DFT results

## ZnSe in P4/nmm, -3% biaxial strain in the (001) plane
PBEsol+D3(BJ)-ATM results
E_strained − E_unstrained: 9.846 meV/atom
average in-plane stress (σ_xx + σ_yy)/2 (tensile > 0): -2.719 GPa

## cuprite Cu2O, biaxially strained by +1.5% in the (001) plane, cell otherwise fixed
rigid-ion Morse (force field) results
E_strained − E_unstrained: 3.790 meV/atom
average in-plane stress (σ_xx + σ_yy)/2 (tensile > 0): 2.992 GPa

## K6Si2O7 in P21/c, +0.8% uniaxial strain along [010]
PET-OMAD-S (machine-learned potential) results
E_strained − E_unstrained: 0.197 meV/atom
uniaxial stress (tension positive): 0.469 GPa

## monoclinic TiZrZn2O6 in C2/m, biaxially strained by +1% in the (001) plane
PET-OMat-S (machine-learned potential) results
E_strained − E_unstrained: 1.648 meV/atom
average in-plane stress (σ_xx + σ_yy)/2 (tensile > 0): 2.074 GPa

## wurtzite GaAs in P6_3mc, biaxially strained by +2.4% in the (0001) plane
Tersoff (force field) results
E_strained − E_unstrained: 10.61 meV/atom
average in-plane stress (σ_xx + σ_yy)/2 (tensile > 0): 3.055 GPa

## CdZnO2 in P3m1, +2.25% biaxial strain in the (0001) plane, other dimensions held
PBE results
E_strained − E_unstrained: 9.109 meV/atom
average in-plane stress (σ_xx + σ_yy)/2 (tensile > 0): 4.473 GPa

## hexagonal Mo5W2N7 in P-6m2, biaxially strained by +2% in the (0001) plane
PET-MAD-S 1.6 (machine-learned potential) results
E_strained − E_unstrained: 12.39 meV/atom
average in-plane stress (σ_xx + σ_yy)/2 (tensile > 0): 9.585 GPa

## trigonal Al2GaPAs2 in P3m1, biaxially strained by -2.4% in the (0001) plane
PET-MAD-S 1.6 (machine-learned potential) results
E_strained − E_unstrained: 13.62 meV/atom
average in-plane stress (σ_xx + σ_yy)/2 (tensile > 0): -4.274 GPa

## orthorhombic In4P2AsSb in Pmm2, +0.75% strain applied along the [010] axis
GFN1-xTB (tight binding) results
E_strained − E_unstrained: 0.231 meV/atom
uniaxial stress (tension positive): 0.381 GPa

## C14 Mn2Ta, biaxially strained by -3% in the (10-10) plane, cell otherwise fixed
MACE-MPA-0 (machine-learned potential) results
E_strained − E_unstrained: 37.89 meV/atom
average in-plane stress (σ_xx + σ_yy)/2 (tensile > 0): -17.16 GPa

## La2CuAl in P4/mmm, -1.5% uniaxial strain along [001], other dimensions held
PET-OMAD-S (machine-learned potential) results
remark: doubtful: it relaxed to a cell whose proportions differ from the given one's by over 8%
E_strained − E_unstrained: 1.403 meV/atom
uniaxial stress (tension positive): -1.282 GPa

## trigonal SnIn2Bi3Au3 in P3m1, biaxially strained by +3% in the (0001) plane
PBE results
remark: doubtful
E_strained − E_unstrained: 8.360 meV/atom

## ZrO2 in P42/nmc, +2.4% biaxial strain in the (001) plane
CHGNet 0.3.0 (machine-learned potential) results
E_strained − E_unstrained: 18.23 meV/atom
average in-plane stress (σ_xx + σ_yy)/2 (tensile > 0): 9.983 GPa

## cubic AuMn in Pm-3m, +1% strain applied along the [001] axis
PET-OMat-S (machine-learned potential) results
E_strained − E_unstrained: 0.114 meV/atom
uniaxial stress (tension positive): 0.175 GPa

## orthorhombic AlLaO3 in Imma, biaxially strained by +3.6% in the (001) plane
PBEsol results
E_strained − E_unstrained: 33.05 meV/atom
average in-plane stress (σ_xx + σ_yy)/2 (tensile > 0): 13.00 GPa

## tetragonal ordered Hf0.5Zr0.5O2 in P-4m2, biaxially strained by -0.75% in the (001) plane
PBEsol results
E_strained − E_unstrained: 2.475 meV/atom
average in-plane stress (σ_xx + σ_yy)/2 (tensile > 0): -4.510 GPa